Simulation summary

Within GGA-PBEsol, N diffusion along the Σ5(210)[001] STGB in fcc Ag (remark: the same calculation in r2SCAN missed its lab check) is found to have a Q ∥ [001] (incl. any defect formation) of 0.27 eV, a Q ∥ [1-20] (incl. any defect formation) of 0.42 eV, an activation energy difference relative to bulk diffusion, along the easiest direction of -0.39 eV and a lowest grain-boundary diffusion activation energy relative to bulk, including the segregation energy of -0.94 eV.
the aqueous cleavage of the Ga-O bond of GaF2(H2O)-OGa(OH)2(H2O) (a cluster model of Ga2O3) by HF with H3O⁺ (3 further explicit waters, etchant at 1 mol/L, its parts already together, a path on which the metal first binds the new group) was studied in r²SCAN-D4/SMD//B3LYP-D4 (remark: this method missed its lab check; includes the metal's uptake of water; the metal may hold too few waters; forms with a further bridge, which can be much lower, were left out), where its ΔG(separated reactants → reactant complex) at 25 °C equals -67.1 kJ mol⁻¹, its Gibbs free energy of the first transition state (Ga-F bond formation and H transfer) relative to the separated reactants at 25 °C equals -50.7 kJ mol⁻¹, its ΔG for forming the first intermediate, with the bond unbroken and a new non-water ligand on the metal, from the separate reactants at 25 °C equals -82.1 kJ mol⁻¹, its Gibbs free energy of the second transition state (H transfer) relative to the separated reactants at 25 °C equals -45.0 kJ mol⁻¹, its Gibbs energy of the 2nd intermediate with respect to the infinitely separated reactants at 25 °C (bond retained, new group other than water coordinated to the metal) equals -42.1 kJ mol⁻¹ and its ΔG‡ for Ga-O cleavage with H transfer via TS3 measured from the separated reactants at 25 °C equals -36.2 kJ mol⁻¹.
Within PBEsol on r²SCAN+rVV10 geometries, perovskite SrHfO3 with 2 Gd for Sr and 1 Sr vacancy in 8 formula units (lowest arrangement found, stress-free, space group Pm, pseudocubic axes a ≤ b ≤ c) (remark: this method missed its lab check) is found to have an electronic dielectric constant along a of 4.41, an electronic dielectric constant ε_∞ along b of 4.43 and an ε_∞ (E ∥ c) of 4.51.
Within r²SCAN, an O atom (bonded to 1 Ga and 2 Zn; to 1 Ga and 3 Zn without the defect; 3.72 Å from the defect) at an O vacancy holding two H (charge 0; as two H on metals; the missing O was bonded to 4 Zn; nearest metals Zn at 1.6 Å, Zn at 2.1 Å, Zn at 2.1 Å, Zn at 2.7 Å and Zn at 3.5 Å) in a-Ga-Zn-O (cation ratio Ga:Zn = 1:5) (remark: not checked against measurements; a learned potential made the glass; includes a lasting rearrangement of the glass; with the core hole its sign may differ) is found to have a ΔE_B(O 1s, initial state) with respect to the pristine-film O average of -0.23 eV and a change in the atom's initial-state O 1s binding energy on introducing the defect of -0.31 eV.
Within r²SCAN+rVV10, SiMe3(NMe2) adsorbed on fluorinated monoclinic ZrO2(001), with 7.5 bridging F per nm² (coverage 0.93 per nm², intact) is found to have a net Bader charge of the adsorbate of 0.12 e and a vacuum energy level shift on adsorption of -0.88 eV.
Within r²SCAN, Be on Ga's site at the Ga core of the 30° Shockley partial in GaSb [F-43m] (Burgers vector 1/6⟨112⟩, line along ⟨110⟩, glide plane (111), core structure: glide set, with its core atoms paired along the line, one defect per 17.3 Å of line) (remark: this method missed its lab check in Si; only the best place tried, as it's hardly bound or is repelled; includes the potential of a charged line, which depends on the cell) is found to have a defect–dislocation interaction energy at defect charge q = -1, with attraction counted as positive of -0.08 eV.
Within transition-state theory on PBEsol, an isolated Sb adatom on F-passivated Si(111) with one F per top-layer Si atom (remark: the same calculation in r2SCAN+rVV10 missed its lab check on barriers; the adatom is metastable, as it's lower once it enters or rearranges the surface; an idealized termination; the prefactor is assumed, and may be tenfold off; only a scale, as the barrier is under 3 kT) is found to have an adatom hop rate per path along the easy diffusion direction at 25 °C of 4.7e+12 s⁻¹, an adatom hop rate per path along the easy diffusion direction at 100 °C of 6.3e+12 s⁻¹, an adatom hop rate per path along the easy diffusion direction at 250 °C of 9.3e+12 s⁻¹ and an adatom hop rate per path along the easy diffusion direction at 400 °C of 1.2e+13 s⁻¹.
the [Al(OH)3-OSi(OH)3]⁻ + HF2⁻ reaction (Al–O bond cleavage, aqueous, cluster model of Al silicate) (3 additional explicit waters, etchant concentration 1 mol/L, via initial coordination of the entering group to the metal) was studied in ωB97M-V/SMD//B3LYP-D4 (remark: this method missed its lab check; continuum solvation is poor at so high a charge; includes the metal's uptake of water; the metal may hold too few waters; forms with a further bridge, which can be much lower, were left out), where its Gibbs free energy of the first transition state (Al-F bond formation and H transfer) relative to the separated reactants at 25 °C equals 28.1 kJ mol⁻¹ and its Gibbs free energy of TS2 (Al–F bond formation) relative to the separated reactants at 25 °C equals -16.4 kJ mol⁻¹.
gaseous InH2 (name: indium dihydride) was studied in binary-encounter-Bethe (BEB) theory on G0W0 levels//ωB97X-D3(BJ) (remark: not checked against measurements), where its ionization rate constant K_iz for Maxwellian electrons at T_e = 2 eV equals 5.2e-16 m³/s, its ionization rate constant K_iz for Maxwellian electrons at T_e = 3 eV equals 2.8e-15 m³/s, its ionization rate constant K_iz for Maxwellian electrons at T_e = 5 eV equals 1.3e-14 m³/s and its ionization rate constant K_iz for Maxwellian electrons at T_e = 10 eV equals 5.1e-14 m³/s.
Within r²SCAN with half a core hole, a hydroxyl's O at interstitial H (charge +1) in amorphous InGaZnO_x (In/Ga/Zn molar ratio 2/1/3) (remark: such values missed their lab check; a learned potential made the glass; some sites include a lasting rearrangement of the glass) is found to have a mean O K-edge NEXAFS onset of the 5 sites having 1 In, 1 Ga and 1 Zn as bonded neighbours (threshold of 0.25 Mb, spectra broadened by 1 eV and calibrated to the experimental peak of ZnO) of 533.73 eV, a site-averaged oxygen K-edge X-ray absorption onset for the 5 atoms bound to 1 indium and 2 zinc (taken at 0.25 Mb after 1 eV broadening and calibration to the experimental peak of ZnO) of 533.50 eV, a photon energy at which the O K-edge absorption cross-section rises to 0.25 Mb (mean of the 5 sites where the absorber is bonded to 3 Zn, 1 eV broadening, calibrated on the experimental ZnO peak) of 533.94 eV, a mean O K-edge centroid energy for 29 sites (528–548 eV window, 1 eV broadening, calibrated against the experimental ZnO peak) of 540.02 eV, a centroid energy E_c of the O K-edge X-ray absorption spectrum (integration window 528–548 eV, 1 eV broadening, measured ZnO peak as energy calibrant, smallest value for 29 sites) of 539.47 eV and an O K-edge XANES centroid energy (max. of 29 sites, range 528–548 eV, broadening 1 eV, calibrated to the expt. ZnO peak) of 540.50 eV.
Within LAK on r²SCAN geometries, ZnSe (space group F-43m) doped with 3.4×10²⁰ cm⁻³ I occupying 1.56% of the Se sublattice (neutral dopants arranged periodically, fixed undoped r2SCAN cell, without spin-orbit interaction) (remark: not checked against measurements) is found to have a calculated band gap E_g of the undoped host of 2.322 eV.
N-site As neighboring Ga-site Ca (AsN–CaGa) in wurtzite gallium nitride [No. 186] (charge 0, spin 1/2, about C3v symmetry, nucleus: Ga with 4 N at 1.92 to 2.02 Å, 5.06 Å from the atom with the most spin, mean of 3 alike) was studied in r²SCAN on HSE06 geometries, where its ⁶⁹Ga quadrupolar coupling constant C_Q equals 15.5 MHz and its spin-up minus spin-down electron count in the atom's Voronoi cell equals 0.001 electrons.
the breaking of the Si–N bond by two molecules of aqueous HF in a Si(NHSiH3)(OH)2-NHSiH3 cluster representing silicon nitride (explicit solvation by 3 extra waters, 1 molar etchant in preassociated form, associative channel) was studied in ωB97M-V/SMD//B3LYP-D4 (remark: this method missed its lab check; the change with temperature is unreliable; ωB97M-V's Si-N barriers are far below those from measured etch rates), where its Gibbs free energy barrier at 80 °C (largest rise from the reactants or any preceding minimum) equals 54.2 kJ mol⁻¹ and its log10 of the pseudo-first-order Eyring rate constant per bond in s⁻¹ at 80 °C and 1 mol/L preassociated etchant equals 4.8.
Al-substituted 4H-SiC (P63mc, dopant concentration 3.8×10²⁰ cm⁻³, 0.781% of C positions) (periodic supercell, dopant charge state q = 0, k site next to 4 Si, undoped r2SCAN cell parameters, site point group 3m, SOC not included) was studied in LAK on r²SCAN geometries (remark: not checked against measurements; another form is close in energy, and other methods may prefer it), where its Ω_cell × rms hole–dopant matrix element M_kk′ for k and k′ 0.31 Å⁻¹ apart at 0.06 eV from the band edge equals 71 eV Å³.
Within HISS, B-site Sc (ScB) in cubic boron arsenide [No. 216] (spin-polarized, total moment 1 μB at charge state +1 and 0 μB at charge state 0) (remark: it has rearranged away from the named sites; other motions may carry the capture; one vibration describes it poorly; from an extrapolated curve; such barriers missed their lab check, and real ones can be far lower) is found to have a Marcus-theory energy barrier to electron capture, initial charge +1 of 0.80 eV.
In-site Mg (MgIn) in c-indium oxide (In site, CN = 6 (O), d_avg = 2.19 Å, M = 1 μB (q = 0), 0 μB (q = -1), metastable at q = -1) was studied in HSE06 + one-dimensional multiphonon theory (remark: the same atoms are lower as another defect; such values missed their lab check badly, and real capture can be far faster), where its σ_n(T = 300 K) for direct multiphonon capture of an electron at a defect of charge 0 equals 2.2e-18 cm², its σ_n(T = 150 K) for direct multiphonon capture of an electron at a defect of charge 0 equals 2.5e-18 cm², its σ_n(T = 450 K) for direct multiphonon capture of an electron at a defect of charge 0 equals 1.9e-18 cm², its direct multiphonon electron capture coefficient at 300 K for the defect in charge state 0 equals 5.5e-11 cm³/s and its E_a of the electron capture cross section around 300 K, defect initially in charge state 0 equals -0.01 eV.
Within harmonic transition-state theory on r²SCAN+rVV10//rev-vdW-DF2, the reaction RuCl2(CO)3* → RuCl(CO)3* + Cl* on Ru(0001) precovered with 13.8 Al per nm² (1.02 nm² cell) (remark: the same calculation in rev-vdW-DF2 missed its lab check on clean surfaces' barriers; an adsorbed state may be short-lived; it may split as it lands; may be too fast, as any rise to the separated fragments isn't counted) is found to have a log10 k_f(200 °C) in s⁻¹ of 11.8, a log10 k_f(300 °C) in s⁻¹ of 12.0 and a log10 k_f(400 °C) in s⁻¹ of 12.1.
Within B3LYP-D4/C-PCM with no outer waters, aqueous [RhCl(OH)(H2O)4]⁺ (octahedral, singlet) is found to have a bond length r(O-H) at the H bearing the most positive charge of 0.975 Å, a ZPVE of 307.4 kJ mol⁻¹ and a ligancy of Rh of 6.
the sublimation Ho(O2CtBu)3(s) → Ho(O2CtBu)3(g) (chain structure, space group P63/m, an ordered model of a disordered crystal) was studied in r²SCAN-D4//rev-vdW-DF2 (remark: the same calculation in rev-vdW-DF2 missed its lab check on differences between like compounds; the volume may be wrong, to judge by measurements), where its ΔE_sub (static, no vibrations) equals 253.3 kJ mol⁻¹, its enthalpy of sublimation at 298 K equals 247.0 kJ mol⁻¹ and its D4 dispersion correction to the static sublimation energy equals 82.7 kJ mol⁻¹.
Within r²SCAN+rVV10, a single Pt adatom on θ-TaN(0001) where NH fills every position of the next N (remark: this method missed its lab check on barriers; the program warned about an electronic state; the slab's magnetism may be an artefact; an idealized termination) is found to have a surface migration energy by the hopping mechanism, easiest direction of 0.235 eV.
The reaction Hf* + F* + SiI4(g) → HfI* + SiFI3(g) at a top Hf atom (originally bonded to 6 F) on amorphous-phase HfOF2 (1.39 nm² surface cell) was studied in HSE06-D3(BJ)//r²SCAN+rVV10 (remark: not checked against measurements; one site of one small amorphous model), where its energy of reaction for ligand uptake equals -0.12 eV.
La-site Si neighboring La-site Y (SiLa–YLa) in hexagonal lanthanum oxide (charge 0, spin 1/2, about Cs symmetry, nucleus: Y with 7 O at 2.19 to 2.96 Å and 1 Si at 3.19 Å, part of the defect and with the most spin) was studied in DD-PBE0 on HSE06 geometries (remark: this charge is never the stable one), where its spin-up minus spin-down electron count in the atom's Voronoi cell equals 0.127 electrons.
Migration of the Br interstitial in titanium disilicide [No. 63] (resting state: Br_Si + kicked-out Si) was studied in r²SCAN+rVV10 on rescaled r²SCAN geometries (remark: not checked against measurements; the lowest interstitial has a host atom off its site, which may take a high barrier to reach; the small cell strains the saddle, raising its energy; one hop wasn't confirmed by a DFT saddle, so a barrier may be higher; a lower path may have been missed; reaching this path from the most stable site may cost more), where its diffusion barrier in the (010) plane without zero-point correction equals 1.59 eV and its migration energy E_m within the (010) plane including r2SCAN ZPE equals 1.58 eV.
Within RPBE//rev-vdW-DF2, the reaction RhCl(CO)2* + Si* → Rh(CO)2* + SiCl* on Si-terminated MnP-type RhSi(011) (axes b < a < c) precovered with 12.6 Si per nm² (surface cell area 1.58 nm²) (remark: the search may have missed a lower arrangement of the layer) is found to have a coverage-induced shift of the transition-state energy from its clean-surface value, both relative to the gas phase of 0.58 eV.
cadmium selenide [No. 216] (tensile axis ∥ [111], all other σ_ij = 0) was studied in r²SCAN, where its transverse strain ε_⊥ orthogonal to [1-10] and the load under an applied tensile strain of 1% equals -0.3 %, its transverse strain ε_⊥ orthogonal to [1-10] and the load under an applied tensile strain of 2.5% equals -0.8 %, its transverse strain ε_⊥ orthogonal to [1-10] and the load under an applied tensile strain of 5% equals -1.5 %, its transverse strain ε_⊥ orthogonal to [1-10] and the load under an applied tensile strain of 7.5% equals -2.1 %, its transverse strain ε_⊥ orthogonal to [1-10] and the load under an applied tensile strain of 10% equals -2.7 % and its transverse strain ε_⊥ orthogonal to [1-10] and the load under an applied tensile strain of 12.5% equals -3.2 %.
H2 on the Si-terminated tetragonal WSi2(112) surface at an initial Cl coverage of 8.0 atoms/nm² (surface cell area 1.24 nm²) was studied in rev-vdW-DF2 (remark: the surface itself rearranges; the layer has a lower arrangement that the search missed; may include a further rebuilding of the surface), where its H–H bond distance in the adsorbate equals 0.75 Å.
An O atom (bonded to 1 Si at 1.62 Å and 2 Hf at 2.19 to 2.23 Å; 2.3 Å from the defect's centre; at the interface) at an O vacancy (charge +1; spin moment 1 μB; 0.7 Å into the monoclinic HfO2 from the interface) in a stack of monoclinic HfO2(001) on amorphous SiO2 was studied in PBEsol ΔSCF on HSE06 geometries (remark: atoms' shifts narrowly missed their lab check; one small model of the interface; the mean of any spin-split line), where its O 1s core-level shift relative to the same atom in the defect-free structure equals 0.75 eV.
Within r²SCAN+rVV10//rev-vdW-DF2, *Mo(N(CH3)2)4 → *Mo(CH3NCH2)(N(CH3)2)3 + *H over Al/Mo(321) (Al precoverage 5.4 atoms/nm²) (surface cell area 1.67 nm²) (remark: the same calculation in rev-vdW-DF2 missed its lab check on clean surfaces' barriers) is found to have a forward barrier E_a,fwd, referenced to the adsorbed reactant of 0.22 eV and a transition-state level on the energy profile, with the gas-phase reactant as zero of -2.81 eV.
The band of the O-H stretch of OH bonded to Hf (the 3rd highest in wavenumber of 3 such; one mode per cell) at the reacting site before the step Hf-O-H* + TiCl4 → Hf-O-TiCl3* + HCl (earlier: HfCl4 binds at O-H and loses Cl as HCl, then H2O replaces the grafted group's Cl with OH, releasing HCl (three times)) on α-cristobalite SiO2(101) with 4.9 single silanols per nm² (1.6 nm² cell) was studied in GGA-PBEsol (remark: not checked against measurements; rough, from few k-points), where its total in-plane IR intensity per cell (both components added) equals 51 km/mol.
Within rev-vdW-DF2, H transfer from adsorbed CH3OH to the surface, leaving adsorbed CH3O, on Rh(111) already bearing 1.9 MeCp ligands per square nanometer (surface cell area 1.57 nm²) is found to have an O-H bond length in the transition state (breaking bond) of 1.50 Å, an abs(ν_imag) at the TS, rigid slab of 560 cm^-1, a net Bader charge of the adsorbate at the transition state of -0.33 e and an E_ZPE(TS) − E_ZPE(IS) of -0.19 eV.
a short-circuited Ru(0001)/Hf0.5Zr0.5O2(111)/Ru(0001) capacitor with a polar Pca2_1 film (6 cation planes thick, ordered alloy, hcp Ru strained to fit the film, abrupt single-domain model, polarization counted from cubic fluorite, with Mg in place of all the outermost cations and 1 O removed for each outermost cation at its top interface, polarized toward the top interface) was studied in r²SCAN+rVV10 (remark: not checked against measurements), where its P_z(film center)/P_z(bulk) equals 108 %.
Within r²SCAN with half a core hole, an O atom (neighbours Ga at 1.87 Å (which has 4 O), Zn at 1.95 Å (4 O), In at 2.07 Å (4 O); 3.2 Å from the defect) at an O vacancy (charge +2; the missing O was bonded to 1 In and 2 Ga; nearest metals In at 1.9 Å, Ga at 2.2 Å, Ga at 2.7 Å, Ga at 3.4 Å and Ga at 3.5 Å) in amorphous InGaZnO_x (In/Ga/Zn molar ratio 3/2/1) (remark: such values missed their lab check; a learned potential made the glass; includes a lasting rearrangement of the glass) is found to have a defect-induced shift of the same atom's O K-edge onset of 0.70 eV and a ΔE_centroid (O K-edge XAS, relative to the same atom without the defect) of -0.25 eV.